DFT results

formula; symmetry; system; functional; remark; result
La₃Bi₂Te; P-3m1; -; MACE-MPA-0 (machine-learned potential); -; "elastic stiffness c44 39.63 GPa; Poisson's ratio from the Hill-averaged bulk and shear moduli 0.270; polycrystalline longitudinal sound velocity 3.347 km/s; polycrystalline transverse sound velocity 1.878 km/s; ΘD (elastic) 188.1 K"
Au₄Ag; C2/m; -; DFT (r2SCAN); -; formation energy -0.05 eV atom⁻¹
Ta₃V₃Si₂; R32; -; hybrid DFT (HSE06); -; formation energy -0.40 eV atom⁻¹
Y₂PdGa; P4/mmm; (110) surface, t_film = 7.4 Å; HISS; -; vacuum work function 3.38 eV
MoCoNi₂Si₅; I-4m2; Ti(Mo), 1/5 substitution; r²SCAN+SOC; -; near-Fermi-level density of states (DOS, window half-width ≈ 0.4 eV) 0.373 states/eV per atom
CoPtNiAl; R3m; (11-20) surface, t_film = 8.1 Å; hybrid DFT (HSE06); -; "near-Fermi-level density of states (DOS, window half-width ≈ 0.2 eV) 0.255 states/eV per atom; spin polarization near EF -8.33 %; maximum spin magnetic moment on a single atom 1.943 μ_B"
AgIn3P2Te2; P-4m2; Ge substituting for In (next to 2 P and 2 Te), 1 in 12; hybrid DFT (HSE06); -; calculated highest occupied to lowest unoccupied eigenvalue gap 0.000 eV
Nb₃Te₄; P6₃/m; S(Te) (6-fold site), 1/16 substitution; MS0; doubtful: it includes the strain energy of another functional's geometry; substitutional energy -0.84 eV
TaNb5Te8; Pm; -; DFT (r2SCAN); -; calculated energy band gap 0.00 eV
α-FeMoO₄; -; Bi(Fe) (site 1 of 2), 1/4 substitution; DFT (r2SCAN); -; "unit-cell parameter a 10.07 angstrom; unit cell dimension b 8.752 angstrom; c-axis lattice parameter 7.841 angstrom; avg. dopant–NN distance (6 neighbors) 2.272 angstrom; relative change in volume per atom 6.766 %"
LaYbO₃; Pnma; -; DFT (PBEsol); -; near-Fermi-level density of states (DOS, window half-width ≈ 0.4 eV) 2.529 states/eV per atom
In₄S₅Br; -; ultrathin sheet, middle one of the dopant pairs; DFT (r2SCAN); doubtful: the reference from which the result counts may be unsound; defect–defect interaction energy (negative if attractive) -0.105 eV
MgSc₂Mn; P4/mmm; (110) surface, t_film = 6.7 Å; hybrid DFT (HSE06); -; magnetic moment per atom 0.63 μB per atom
CdZn3S2Se2; Amm2; As substituting for S (next to 2 Cd and 2 Zn), 25% As; DFT (LDA); doubtful; "total spin magnetic moment of the cell 0.000 μ_B; maximum spin magnetic moment on a single atom 0.000 μ_B"
ZrRhGa; P-62m; (10-10) surface, t_film = 18.7 Å; DFT (PBEsol); -; γ_surf 2.18 J m-2
CuZnRhO₄; Imma; neutral V(Zn), supercell size: 28 atoms, reference: pure elements; DFT (r2SCAN); -; energy of formation 3.98 eV
ScRu₂P₂; I4/mmm; neutral Arᵢ, 25 atoms/cell; DFT (r2SCAN); -; largest host-atom relaxation distance 0.509 angstrom
perovskite GdMnO₃; -; (001) surface, t_film = 10.6 Å; hybrid DFT (HSE06); not the ground state; maximum spin magnetic moment on a single atom 6.943 μ_B
PtB; P-3m1; (11-20) surface, t_film = 7.7 Å; PET-OMat-S (machine-learned potential); -; γ_surf 1.59 J m-2
NpOBr; P4/nmm; -; rev-vdW-DF2; -; "unit-cell parameter a 3.986 angstrom; c-axis lattice parameter 7.309 angstrom; crystallographic density Dx 9.523 g/cm3; mean nearest-neighbour (NN) spacing 2.600 angstrom; average bond length from Br to its 17 closest atoms 3.476 angstrom"
Zn3SSeTe; Imm2; (100) surface, 6.0 Å film; r²SCAN+D3(BJ); -; E_vac − E_VBM 5.45 eV
Ba2AuN; R-3m; (11-20) surface, 6.0 Å film; HSE12s+SOC; -; E_vac − E_VBM 3.16 eV
NbPt₈; I4/mmm; (001) surface, t_film = 5.9 Å; r²SCAN+SOC; doubtful: it includes the strain energy of another functional's geometry; γ_surf 2.31 J m-2
Y₃CoTe; P2₁/m; (110) surface, t_film = 13.8 Å; HSE03; -; near-Fermi-level density of states (DOS, window half-width ≈ 0.2 eV) 0.740 states/eV per atom